First-principles data

## zinc germanium nitride (R3m, rhombohedral)
PBE+D3(BJ) results
second-order elastic constant C44: 68.48 GPa

## ZrMoN2 (P-3m1)
MACE-MPA-0 (machine-learned potential) results
second-order elastic constant C44: 124.0 GPa
polycrystalline Poisson's ratio ν (Hill average): 0.323
longitudinal sound speed in the polycrystalline material: 7.329 km s⁻¹
polycrystalline transverse sound velocity: 3.748 km s⁻¹
Debye temperature Θ_D from the average sound velocity: 555.4 K

## Co-Ni-Ir compound Co10NiIr (P3m1, trigonal)
PET-OMat-S (machine-learned potential) results
second-order elastic constant C44: 82.87 GPa
polycrystalline Poisson's ratio ν (Hill average): 0.259
longitudinal sound speed in the polycrystalline material: 5.452 km s⁻¹
polycrystalline transverse sound velocity: 3.107 km s⁻¹
Debye temperature Θ_D from the average sound velocity: 458.3 K

## Hg3SeTe2 (P3m1, trigonal)
PBEsol results
remark: doubtful
second-order elastic constant C44: 12.04 GPa
polycrystalline Poisson's ratio ν (Hill average): 0.369
longitudinal sound speed in the polycrystalline material: 2.776 km s⁻¹
polycrystalline transverse sound velocity: 1.264 km s⁻¹
Debye temperature Θ_D from the average sound velocity: 132.8 K

## Cs4AsF (R-3m)
SevenNet-0 (machine-learned potential) results
remark: doubtful: it relaxed to a cell whose proportions differ from the given one's by over 8%
second-order elastic constant C44: 19.84 GPa

## L12-ordered Fe3Au
PBE results
second-order elastic constant C44: 92.75 GPa
maximum site-projected spin moment: 2.721 Bohr magnetons
polycrystalline Poisson's ratio ν (Hill average): 0.357
longitudinal sound speed in the polycrystalline material: 4.208 km s⁻¹
polycrystalline transverse sound velocity: 1.985 km s⁻¹
Debye temperature Θ_D from the average sound velocity: 278.9 K

## face-centered cubic magnesium
PBEsol+D3(BJ) results
second-order elastic constant C44: 30.68 GPa
polycrystalline Poisson's ratio ν (Hill average): 0.310
longitudinal sound speed in the polycrystalline material: 5.861 km s⁻¹
polycrystalline transverse sound velocity: 3.076 km s⁻¹
Debye temperature Θ_D from the average sound velocity: 368.6 K
lab value: Mg (P63/mmc): transverse speed of sound 3170 m/s; Mg (hcp, P63/mmc): Debye temperature 405 K; Mg (phase not stated): Poisson's ratio 0.28 (120 K), longitudinal speed of sound 5.77 km/s (polycrystal, drawn and annealed)

## BNO4 (I-4, tetragonal)
SevenNet-l3i5+D3(BJ) (machine-learned potential) results
second-order elastic constant C44: 142.4 GPa